Computed values

According to LDA, S substituting for Se in 2H-WSe2 (space group P63/mmc) (1 in 16) has a calculated largest energy gap near the Fermi level of 0.810 eV and a calculated highest occupied to lowest unoccupied eigenvalue gap of 0.810 eV. In the lab, undoped WSe2 (2H, P63/mmc) shows a band gap of 1.2 eV (bulk, indirect).